Simulation summary

| compound | symmetry | system | method | result |
|---|---|---|---|---|
| lutetium gold germanide (LuAuGe) | P6_3mc | (11-20)-oriented surface, thickness t = 8.9 Å | r²SCAN | work function 3.99 eV |
| niobium rhenium silicide (NbReSi) | P-62m | - | r2SCAN+rVV10 | density of states within about 0.4 eV of the Fermi level 0.544 states/eV per atom |